DFT results

According to r²SCAN+rVV10, C₈H₁₂CdCl₂N₆O₆ [P1̄] has a band-gap shift per unit pressure of -16.6 meV/GPa, a computed dE_g/d ln V of 0.29 eV, a computed aV (lowest direct gap) of 0.09 eV and a modulus of hydrostatic compression of 17.4 GPa.